When the etch step (*O)2SiF2 + CF3(g) → (*O)SiF2• + *OCF3 (CF3• breaking the Si-O back bond, from the O side; once the site has reacted with 1 HF) on amorphous SiO2 with 4.1 F per nm² (at a site where one Si atom starts bonded to F at 1.56, F at 1.57, O at 1.60, O at 1.60 Å, 1.45 nm² cell) is calculated with HSE06-D3(BJ)//r²SCAN+rVV10 (remark: this method missed its lab check on barriers; one patch of a glass that a learned potential made; one site of one small amorphous model; semilocal DFT tends to lower or remove radicals' barriers; the surface is metastable, as it has a lower form), the activation barrier relative to the adsorbed state is 3.78 eV, the Ea,rev is 2.44 eV and the effective barrier, defined as the largest rise from any state to a later state is 3.78 eV.

When the etch step (*Ge)SiH3 + *Ge-H → *Ge + *Ge + SiH4(g) (SiH4 leaving, with a neighbour's H; once the site has reacted with 2 H2) on Si0.5Ge0.5(100)-2×1 with one H saturating the dangling bond of each dimer atom (Si site with initial Si-H bond lengths of 1.48, 1.48 and 1.49 Å and Si-Ge of 2.39 Å, cleavage of the 2.39 Å bond, 1.22 nm² surface cell) is calculated with rev-vdW-DF2//r²SCAN+rVV10 (remark: r2SCAN+rVV10 missed its lab check on barriers; one random arrangement of the alloy), the ΔE‡ is 1.24 eV.

When the etch step *Ga + *NH2 + HF(g) + NH3(g) → *Ga-F + NH3(g) + NH3(g) (HF turning NH2 into NH3, with NH3 as the proton's relay) on GaN(10-10) surface with one NH2 on every surface Ga atom and one H on every surface N atom (supercell cross-section 0.99 nm²) is calculated with rev-vdW-DF2//r²SCAN+rVV10 (remark: not checked against measurements; a barrierless path may exist; a higher saddle may lie on the way; the saddle covers only a later part of the step), the activation energy, Ea, relative to an intermediate is 0.47 eV, the barrier height relative to the separated reactants is -1.00 eV and the effective barrier (largest energy rise from an earlier to a later state along the pathway, including desorption) is 0.57 eV.

We ran rev-vdW-DF2//r²SCAN+rVV10 on the reaction O-H* + TiF4 → O-TiF3* + HF (first ligand exchange) on hydroxylated monoclinic HfO2(-111), with 2.3 terminal OH and 2.3 bridging OH per nm² (slab area 1.31 nm² per cell) (remark: r2SCAN+rVV10 missed its lab check on barriers) and found that its energy barrier relative to the adsorbed reactants is 0.90 eV, its ETS relative to the separated reactants is -1.52 eV, its Ea,rev (from adsorbed products) is 0.55 eV and its effective barrier with desorption included (largest climb from any state to a later one along the reaction path) is 0.93 eV.

When the etch step CH3Cl(g) → CH3 (on 1 Ti) + Cl (on 1 Ti) (CH3Cl breaking its C-Cl bond) on bare TiN(100) (1.16 nm² cell) is calculated with r²SCAN+rVV10 (remark: not checked against measurements; its electronic state is in doubt), the activation barrier relative to the adsorbed state is 0.41 eV, the TS energy relative to separated reactants is -0.15 eV, the Ea,rev is 2.10 eV and the effective barrier, defined as the largest rise from any state to a later state is 0.41 eV.

When the reaction O-H* + La(iPrCp)3 → O-La(iPrCp)2* + iPrCpH (first ligand exchange) on hydroxylated hexagonal La2O3(0001), with 10.0 OH per nm² (1.20 nm² cell) is calculated with rev-vdW-DF2//r²SCAN+rVV10 (remark: r2SCAN+rVV10 missed its lab check on barriers; a higher saddle may lie on the way; crowded by its periodic images), the activation barrier relative to the adsorbed state is 0.59 eV, the transition state energy with respect to the isolated reactants is -1.21 eV and the activation energy of the reverse reaction starting from the adsorbed products is 0.23 eV.

We ran RPBE//r²SCAN+rVV10 on the etch step (*Si)2(*SiH)Si• + CH3Cl(g) → (*Si)2(*SiH)SiCl + CH3(g) (the dangling bond taking Cl from CH3Cl) on H/Si(100)-(2×1) with H-Si-Si-H dimers (supercell cross-section 1.18 nm²) (remark: r2SCAN+rVV10 missed its lab check on barriers; semilocal DFT tends to lower or remove radicals' barriers) and found that its activation barrier relative to the adsorbed reactants is 0.19 eV, its barrier height relative to the separated reactants is 0.35 eV, its reverse barrier height measured from the adsorbed product state is 0.62 eV and its effective barrier (largest energy rise from an earlier to a later state along the pathway, including desorption) is 0.35 eV.

When the reaction O-H* + Ti(NMe2)4 → O-Ti(NMe2)3* + HNMe2 (first ligand exchange) on hydroxylated bixbyite Y2O3(111), with 3.1 bridging OH per nm² (1.94 nm² cell) is calculated with rev-vdW-DF2//r²SCAN+rVV10 (remark: r2SCAN+rVV10 missed its lab check on barriers; a higher saddle may lie on the way; other bonds change too), the activation barrier relative to the adsorbed state is 1.00 eV and the overall reaction barrier, maximum energy rise from any state to a subsequent state, including product desorption is 1.00 eV.

We ran HSE06-D3(BJ)//r²SCAN+rVV10 on the reaction AsH2C(CH3)3(g) → AsHC(CH3)3* + H* (dissociative adsorption) at two atoms of one trimer (bare As and bare As) on clean (111)B surface of GaAs with 2×2 reconstruction (periodic surface cell, 1.66 nm²) (remark: r2SCAN+rVV10 missed its lab check on barriers) and found that its activation barrier relative to the adsorbed state is 1.96 eV, its transition state energy with respect to the isolated reactants is 1.33 eV, its reverse reaction barrier is 2.06 eV and its energetic span of the reaction path (largest rise from any state to a later one) is 1.96 eV.

When the etch step (*Br)(*SH)2ZnBr → the surface without it + ZnBr2(g) (ZnBr2 leaving; once the site has reacted with 2 HBr) on bare zinc-blende ZnS(110) (1.22 nm^2 surface supercell) is calculated with rev-vdW-DF2//r²SCAN+rVV10 (remark: not checked against measurements; no saddle was found), the activation energy barrier is 0.98 eV.

We ran HSE06-D3(BJ)//r²SCAN+rVV10 on the etch step (*N)2GeF2 + HF(g) → (*N)GeF3···*NH (HF adding across the Ge-N back bond; once the site has reacted with 1 HF; Ge in place of the reacting Si atom; the site also has a dative bond to *NH2) on β-Si3N4(0001) with 6.0 × 10^14 cm⁻² NH2 and 6.0 × 10^14 cm⁻² NH (1.50 nm^2 surface supercell) (remark: r2SCAN+rVV10 missed its lab check on barriers) and found that its activation barrier relative to the adsorbed state is 0.85 eV, its TS energy relative to separated reactants is -0.01 eV and its Ea,rev is 0.43 eV.

When the etch step *Al + *OH + HF(g) + HF(g) → *Al-F + HF(g) + H2O(g) (HF turning OH into H2O, with a second HF as the proton's relay) on hydroxylated (0001) surface of α-Al2O3 with a bridging OH density of 15.3 nm⁻² (1.37 nm^2 surface supercell) is calculated with HSE06-D3(BJ)//r²SCAN+rVV10 (remark: not checked against measurements; a barrierless path may exist; a higher saddle may lie on the way; a lower path may exist; a surface atom is also pulled from its site; the saddle covers only a later part of the step), the activation barrier relative to the adsorbed state is 1.78 eV and the TS energy relative to separated reactants is 0.24 eV.

When the ligand transfer F* + Ga(NMe2)3 → NMe2* + GaF(NMe2)2, which hands NMe2 to a top Al atom (originally bonded to 6 F) on α-AlF3(01-12) at its sixfold-coordinated site (1.92 nm^2 surface supercell) is calculated with r²SCAN+rVV10 (remark: this method missed its lab check on barriers; the saddle may be that of another motion), the activation barrier relative to the adsorbed state is 1.95 eV, the TS energy relative to separated reactants is -1.55 eV, the Ea,rev (from the adsorbed products) is 0.80 eV and the overall activation energy with desorption included, taken as the largest climb from any state to a later one is 4.05 eV.

When the reaction O-H* + Si2Cl6 → O-Si(SiCl3)Cl2* + HCl (first ligand exchange; SiCl3 = trichlorosilyl) on AlN(10-10) with OH on every surface Al and H on every surface N, one per atom (periodic surface cell, 0.93 nm²) is calculated with rev-vdW-DF2//r²SCAN+rVV10 (remark: r2SCAN+rVV10 missed its lab check on barriers; a barrierless path may exist; a lower path may exist), the activation barrier relative to the adsorbed state is 0.37 eV, the transition state energy with respect to the isolated reactants is -0.15 eV, the Eb,rev from an intermediate state is 1.00 eV and the overall reaction barrier, maximum energy rise from any state to a subsequent state, including product desorption is 0.45 eV.

We ran r²SCAN+rVV10 on the ligand transfer F* + Hhfac → hfac* + HF, which hands hfac to the added Ga atom (originally bonded to 6 F) on GaF3(01-12) plus one GaF3 unit (2.01 nm^2 surface supercell) (remark: this method missed its lab check on barriers; a bond has opened before the start, over an unknown barrier; a lower path may exist; a surface atom is also pulled from its site; the barrier may be largely the molecule's release from another site) and found that its activation barrier relative to the adsorbed state is 0.92 eV, its TS energy relative to separated reactants is -0.27 eV and its Ea,rev (from the adsorbed products) is 0.60 eV.

We ran rev-vdW-DF2//r²SCAN+rVV10 on the reaction Si(SiH3)4(g) → Si(SiH3)3* + SiH3* (dissociative adsorption) at the two atoms of one dimer (bare Ge and bare Ge) on otherwise H-terminated Ge(001)-(2×1) (periodic surface cell, 2.56 nm²) (remark: r2SCAN+rVV10 missed its lab check on barriers; a lower path may exist) and found that its activation barrier relative to the adsorbed state is 0.91 eV, its transition state energy with respect to the isolated reactants is 0.32 eV, its reverse reaction barrier is 2.20 eV and its energetic span of the reaction path (largest rise from any state to a later one) is 0.91 eV.